## tetragonal LiCa₂FeN₂ (P4₂/mnm, No. 136)
HSE06, on the structure from r2SCAN, of the electrons alone, at long wavelengths results
n_max − n_min: 0.012
refractive index: 2.511

## triclinic NiVO₃ (P1̄, No. 2)
HSE06, on the structure from r2SCAN+U, of the electrons alone, at long wavelengths results
n_max − n_min: 0.249
refractive index: 2.392

## Cd2SnO4 (Pbam)
r2SCANh, of the electrons alone, at long wavelengths results
n_max − n_min: 0.023
refractive index: 2.095

## W3Sb2O12 (P21/c)
HSE06, of the electrons alone, at long wavelengths results
n_max − n_min: 0.117
refractive index: 1.972

## tetragonal MgAl₂SiN₄ (I4̄2m, No. 121)
r2SCAN, of the electrons alone, at long wavelengths results
n_max − n_min: 0.036
refractive index: 2.054

## triclinic Bi₂Sc₄O₉ (P1, No. 1)
r2SCANh, of the electrons alone, at long wavelengths results
n_max − n_min: 0.098
refractive index: 2.075

## Ba8HfTi7O24 (I4mm)
r2SCANh, of the electrons alone, at long wavelengths results
n_max − n_min: 0.094
refractive index: 2.241

## monoclinic Bi₂(SeO₃)₂(SeO₄) (C2/c, No. 15)
r2SCANh, of the electrons alone, at long wavelengths results
n_max − n_min: 0.170
refractive index: 1.954

## tetragonal BaTe₃ (barium tritelluride) (P4̄2₁m, No. 113)
r2SCANh, of the electrons alone, at long wavelengths results
n_max − n_min: 0.072
refractive index: 3.040

## tetragonal PbPr₂Se₄ (I4̄2d, No. 122)
r2SCAN, of the electrons alone, at long wavelengths results
n_max − n_min: 0.069
refractive index: 3.196

## monoclinic CdS₂O₃·2H₂O (P2₁/c, No. 14)
r2SCAN, of the electrons alone, at long wavelengths results
n_max − n_min: 0.125
refractive index: 1.736

## Tl2MoO4 (C2)
r2SCANh, of the electrons alone, at long wavelengths results
n_max − n_min: 0.061
refractive index: 2.021